Simulation summary

Within r2SCAN and r2SCAN+rVV10, Sb2O2(SO4) (P21212, #18) (remark: signs depend on the cell's orientation) is found to have an ionic contribution to the Pockels coefficient r41 of -3.35 pm/V, an ionic contribution to the Pockels coefficient r52 of -3.04 pm/V and an ionic contribution to the Pockels coefficient r63 of -0.67 pm/V.
LaSnF7 (P21, #4) was studied in r2SCAN meta-GGA (remark: signs depend on the cell's orientation), where its ionic contribution to the Pockels coefficient r32 equals -0.47 pm/V, its ionic contribution to the Pockels coefficient r12 equals -0.43 pm/V, its ionic contribution to the Pockels coefficient r43 equals -0.25 pm/V, its ionic contribution to the Pockels coefficient r52 equals -0.22 pm/V, its ionic contribution to the Pockels coefficient r61 equals -0.13 pm/V and its ionic contribution to the Pockels coefficient r22 equals -0.16 pm/V.
Within r2SCAN meta-GGA, Na3SbO3 (I-43m, #217) (remark: signs depend on the cell's orientation) is found to have an ionic contribution to the Pockels coefficient r41 of 0.30 pm/V.
LaMg2TaN4 (Pmn21) was studied in r2SCAN meta-GGA (remark: signs depend on the cell's orientation), where its ionic contribution to the Pockels coefficient r33 equals 2.29 pm/V, its ionic contribution to the Pockels coefficient r51 equals -0.54 pm/V, its ionic contribution to the Pockels coefficient r13 equals -0.23 pm/V, its ionic contribution to the Pockels coefficient r42 equals -0.41 pm/V and its ionic contribution to the Pockels coefficient r23 equals 0.00 pm/V.
BiGaO2S (P4mm) was studied in r2SCAN meta-GGA (remark: signs depend on the cell's orientation), where its ionic contribution to the Pockels coefficient r51 equals 7.62 pm/V, its ionic contribution to the Pockels coefficient r13 equals 4.19 pm/V and its ionic contribution to the Pockels coefficient r33 equals 0.99 pm/V.
Within r2SCAN meta-GGA, CsAs4F13 (I-4, #82) (remark: signs depend on the cell's orientation) is found to have an ionic contribution to the Pockels coefficient r63 of -12.6 pm/V, an ionic contribution to the Pockels coefficient r13 of -12.0 pm/V, an ionic contribution to the Pockels coefficient r51 of -6.59 pm/V and an ionic contribution to the Pockels coefficient r41 of -1.44 pm/V.
Within r2SCAN meta-GGA, CsCa(CO3)F (P-62m, #189) (remark: signs depend on the cell's orientation) is found to have an ionic contribution to the Pockels coefficient r11 of -0.98 pm/V.
Within r2SCAN meta-GGA, PtSi3P2 (P1) (remark: signs depend on the cell's orientation) is found to have an ionic contribution to the Pockels coefficient r12 of 0.11 pm/V, an ionic contribution to the Pockels coefficient r61 of 0.00 pm/V, an ionic contribution to the Pockels coefficient r21 of 0.17 pm/V, an ionic contribution to the Pockels coefficient r41 of -0.06 pm/V, an ionic contribution to the Pockels coefficient r52 of 0.01 pm/V and an ionic contribution to the Pockels coefficient r62 of -0.08 pm/V.
Within r2SCAN meta-GGA, SrZrGe2O7 (C2, #5) (remark: signs depend on the cell's orientation) is found to have an ionic contribution to the Pockels coefficient r43 of -2.22 pm/V, an ionic contribution to the Pockels coefficient r32 of -1.68 pm/V, an ionic contribution to the Pockels coefficient r41 of 1.67 pm/V, an ionic contribution to the Pockels coefficient r52 of 0.67 pm/V, an ionic contribution to the Pockels coefficient r61 of 0.61 pm/V and an ionic contribution to the Pockels coefficient r63 of 0.24 pm/V.
minyulite (KAl2(PO4)2F·4H2O) was studied in r2SCAN and r2SCAN+rVV10 (remark: signs depend on the cell's orientation), where its ionic contribution to the Pockels coefficient r42 equals -1.72 pm/V, its ionic contribution to the Pockels coefficient r51 equals -1.00 pm/V, its ionic contribution to the Pockels coefficient r13 equals -0.89 pm/V, its ionic contribution to the Pockels coefficient r23 equals -0.69 pm/V and its ionic contribution to the Pockels coefficient r33 equals -0.42 pm/V.
Within r2SCAN meta-GGA, NaPO3NH3 (P63, #173) (remark: signs depend on the cell's orientation) is found to have an ionic contribution to the Pockels coefficient r51 of 1.54 pm/V, an ionic contribution to the Pockels coefficient r13 of 1.10 pm/V, an ionic contribution to the Pockels coefficient r33 of 0.52 pm/V and an ionic contribution to the Pockels coefficient r41 of -0.01 pm/V.
ordered In0.5Al0.5N (Pna21, #33) was studied in r2SCAN meta-GGA (remark: signs depend on the cell's orientation), where its ionic contribution to the Pockels coefficient r33 equals 1.49 pm/V, its ionic contribution to the Pockels coefficient r13 equals -0.84 pm/V, its ionic contribution to the Pockels coefficient r51 equals -0.48 pm/V, its ionic contribution to the Pockels coefficient r23 equals -0.86 pm/V and its ionic contribution to the Pockels coefficient r42 equals -0.50 pm/V.
Within r2SCAN meta-GGA, CaZn7O8 (P3m1, #156) (remark: signs depend on the cell's orientation) is found to have an ionic contribution to the Pockels coefficient r33 of -0.24 pm/V, an ionic contribution to the Pockels coefficient r51 of -0.01 pm/V, an ionic contribution to the Pockels coefficient r13 of 0.03 pm/V and an ionic contribution to the Pockels coefficient r22 of 0.12 pm/V.
Within r2SCAN meta-GGA, cubic YOF (F-43m, #216) (remark: signs depend on the cell's orientation) is found to have an ionic contribution to the Pockels coefficient r41 of -4.62 pm/V.
Within r2SCAN meta-GGA, BaMo2O5(SeO3)2 (Cmc21) (remark: signs depend on the cell's orientation) is found to have an ionic contribution to the Pockels coefficient r33 of 8.69 pm/V, an ionic contribution to the Pockels coefficient r51 of 3.05 pm/V, an ionic contribution to the Pockels coefficient r23 of -2.16 pm/V, an ionic contribution to the Pockels coefficient r42 of -0.74 pm/V and an ionic contribution to the Pockels coefficient r13 of -0.55 pm/V.
Within r2SCAN meta-GGA, RuSeS (P213) (remark: signs depend on the cell's orientation) is found to have an ionic contribution to the Pockels coefficient r41 of 0.01 pm/V.